Computed values

Compound  Case  Theory  Remark  (0/-1) charge transition level above the a-Hf0.5Zr0.5O2 VBM [eV]
near-interfacial H_i defect in an a-Hf0.5Zr0.5O2/a-SiO2 stack  4.5 Å into the amorphous Hf0.5Zr0.5O2 from interface 1, bonded to 1 O at charge +2, bonded to 1 Hf + 1 Zr at charge -2  HISS  one site in one model; a metastable level in HSE06; the H stays a proton, with its electrons on the stack's own atoms; its depth differs with its charge; the same calculation in HSE06 missed its lab check  3.13